Computed values

formula & symmetry & system & theory & result & experiment \\
\hline
zinc(II) selenide (ZnSe) & R3m & -2% (0001) biaxial strain & mBJ & calculated lowest direct bandgap 2.779 eV & unstrained ZnSe (zincblende, F-43m): band gap = 2.67 eV \\
La$_{2}$GeMoO$_{8}$ & I-4 & +1.6% (001) biaxial strain & optB88-vdW & calculated lowest direct bandgap 2.625 eV & - \\
Ag2InBS4 & I-4 & +1% biaxial strain in the (001) plane & GW (G₀W₀@HSE06) & calculated lowest direct bandgap 2.660 eV & - \\
SrBi2O6 & P-31m & at 6 GPa & HSE & calculated lowest direct bandgap 3.079 eV & - \\
strontium titanium oxide (SrTiO$_{3}$) & R-3 & - & GGA-PBEsol & calculated lowest direct bandgap 3.701 eV & SrTiO3 (cubic perovskite): smallest direct gap = 3.75 eV (Γ-Γ) \\
Cs$_{2}$Li$_{2}$Cd$_{2}$Te$_{3}$Se & C2 & - & r²SCAN & calculated lowest direct bandgap 2.039 eV & - \\
YAlCO & R-3m & - & HSE & calculated lowest direct bandgap 1.967 eV & - \\
Rb$_{2}$LuGaBr$_{6}$ & R-3 & - & HSE & calculated lowest direct bandgap 4.363 eV & - \\
SrGa$_{4}$O$_{7}$ & C2/c & +1.5% [010] uniaxial strain & rev-vdW-DF2 & calculated lowest direct bandgap 2.448 eV & - \\
MgCd$_{3}$Te$_{3}$S & Cm & - & HSE & calculated lowest direct bandgap 1.888 eV & - \\
Ga2AlP3 & I-4m2 & +1.5% biaxial strain in the (001) plane & WC & calculated lowest direct bandgap 1.500 eV & - \\
ordered Mg$_{0.5}$Hg$_{0.5}$S & R-3m & P = 6 GPa & WC & calculated lowest direct bandgap 1.717 eV & - \\
K$_{2}$Sn$_{2}$PSb & P3m1 & in the Rb$_{2}$Sn$_{2}$PSb lattice & HSE12 & calculated lowest direct bandgap 0.701 eV & - \\
Lu$_{2}$OSeF$_{2}$ & R-3m & - & RS-DDH+SOC & calculated lowest direct bandgap 4.132 eV & - \\
Ba$_{2}$InO$_{3}$Br & P4/nmm & -1% (001) biaxial strain & GGA-PBEsol & calculated lowest direct bandgap 2.486 eV & - \\
NaRa$_{2}$O$_{6}$Cl & Fm-3m & - & HSE & calculated lowest direct bandgap 2.861 eV; Hill shear modulus 44.45 GPa; isotropic Young's modulus in the Voigt–Reuss–Hill (VRH) scheme 114.1 GPa; stiffness matrix element C11 133.4 GPa; stiffness matrix element C12 64.68 GPa; stiffness matrix element C44 52.78 GPa & - \\
K6OTe2 & P-3m1 & - & HSE & calculated lowest direct bandgap 2.584 eV & - \\
Al3B2As5 & Imm2 & -3% biaxial strain in the (100) plane & rev-vdW-DF2 & calculated lowest direct bandgap 0.639 eV & - \\
AlBN2 & Cm & -0.5% biaxial strain in the (100) plane & MN15 & calculated lowest direct bandgap 6.491 eV & - \\
Cd$_{3}$SnS$_{4}$ & I-42m & in the Cd$_{3}$SnSe$_{4}$ lattice & GGA-PBEsol & calculated lowest direct bandgap 1.662 eV & - \\
Al$_{2}$SiTe & I-42d & shear strain of +2.25% between the [001] and [100] directions & HSE & calculated lowest direct bandgap 1.552 eV; E$_{strain}$ 1.709 meV/atom; σ$_{shear}$ 0.924 GPa & - \\
LuKO$_{2}$ & R-3m & - & LDA+U & calculated lowest direct bandgap 0.643 eV & - \\
BeZn$_{3}$Te$_{4}$ & P-43m & -1.5% (001) biaxial strain & GGA-PBEsol & calculated lowest direct bandgap 1.794 eV & - \\
Al2B3N4P & Imm2 & - & r²SCAN & calculated lowest direct bandgap 1.413 eV & - \\